First-principles data

Q: What does revPBE+D3(BJ) give for a free-standing 2D crystal of GaSe (parallel-stacked bilayer with Se in the hollow position)?
A: The computed smallest direct gap is 1.579 eV.